Decohesion between adjacent (100) planes in CuAl2 (copper dialuminide) (space group I4/mcm) (C16-type, cleavage dividing a single atomic layer between the two surfaces, both faces Al-terminated) was studied in r2SCAN (remark: not checked against measurements; this cut was chosen for its relaxed work, and a flat one may break fewer bonds), where its unrelaxed work of separation (both surfaces combined) equals 3.31 J/m^2, its σ_max of the rigid traction–separation curve equals 19.3 GPa, its crack opening at the maximum of the traction–separation curve equals 0.65 Å and its rigid W_sep per broken bond equals 0.40 eV.

Within RPBE, fcc iridium(111) electrodes sandwiching roughly 10 Å of melt-quenched Ti3SiN4 (selected as lowest-energy of 3 small samples, stacking from the bottom, close-packed rows parallel, aligned leads) (remark: the same calculation in r2SCAN missed its lab check; a learned potential made the glass; the film has at least partly crystallized) is found to have an unrelaxed work of separation at the weakest rigid cut of 3.17 J/m^2, a work of separation with relaxation, at the weakest rigid cut of 2.97 J/m^2, an unrelaxed separation work between the underlying Ir and the Ti3SiN4 of 4.50 J/m^2 and an unrelaxed work of separation of the Ti3SiN4/upper Ir interface of 3.74 J/m^2.

Decohesion between adjacent (100) planes in MgAl2O4 (magnesium aluminium oxide) (space group Fd-3m) (spinel structure, O/Mg-terminated cut between atomic layers 0.90 Å apart) was studied in r2SCAN (remark: not checked against measurements; may depend on the slab's thickness), where its unrelaxed work of separation (both surfaces combined) equals 5.74 J/m^2 and its rigid W_sep per broken bond equals 1.95 eV.

Decohesion between adjacent (110) planes in ZrAl3 (zirconium trialuminide) (space group I4/mmm) (D0_23, cut dividing a single atomic plane's atoms between the two fracture surfaces, both Al-terminated) was studied in r2SCAN (remark: not checked against measurements; r2SCAN probably overstates the clean faces' magnetism; this cut was chosen for its relaxed work, and a flat one may break fewer bonds), where its unrelaxed work of separation (both surfaces combined) equals 3.82 J/m^2, its σ_max of the rigid traction–separation curve equals 24.4 GPa, its crack opening at the maximum of the traction–separation curve equals 0.66 Å and its rigid W_sep per broken bond equals 0.48 eV.

Within RPBE on rescaled r²SCAN geometries, decohesion between adjacent (101) planes in ZrSi2 (zirconium disilicide) (space group Cmcm) (C49 structure, axes c < a < b, cut through an atomic plane whose atoms are split between the two faces, Si outermost on one face and Zr and Si on the other) (remark: not checked against measurements; this cut was chosen for its relaxed work, and a flat one may break fewer bonds) is found to have an unrelaxed work of separation (both surfaces combined) of 3.40 J/m^2 and a critical stress σ_c for rigid cleavage, estimated at the r²SCAN peak-stress opening of 23.4 GPa.